Calculated properties

Ruddlesden-Popper Sr2SnO4, stress-free, space group P42/ncm by r2SCAN+rVV10 (remark: not checked against measurements) => average bond length dav of Sr 2.640 Å, shortest Sr–X bond (X = any bonded atom) 2.402 Å, effective number of neighbours coordinating strontium 7, maximum displacement d_max of Sr from its ideal site 0.11 Å, average bond length dav of Sn 2.049 Å, shortest Sn–X bond (X = any bonded atom) 2.034 Å